Simulation summary

DFT (r2SCAN) run on Co_Si at the coincidence interface of B20 CoSi(001) with O-terminated α-quartz SiO2(0001), substituting on the most compressed Si site, one antisite atom per 1.54 nm², matched at 8:7 surface cells, rotated by 0°, SiO2 strained by 2.9% and 1.8% (remark: not checked against measurements; an idealized interface, with no sites tried inside the SiO2; the partner has distorted; the host has moments that may be an artifact; the interface was relaxed in a higher electronic state) finished: segregation energy from a substitutional site in bulk CoSi (negative if bound) = 0.04 eV
DFT (PBEsol) run on Si-site Cl at the commensurate B20 CoSi(001)/TiN(111) heterointerface, Ti-terminated on the TiN side, Γ = 1/1.15 atoms/nm², 6:15 interface supercell, twisted by 0°, TiN lattice strained 1.5% and -2.4% (remark: not checked against measurements; an idealized interface, with no sites tried inside the TiN; the interface was relaxed in a higher electronic state) finished: segregation energy from a substitutional site in bulk CoSi (negative if bound) (most stable site) = -2.25 eV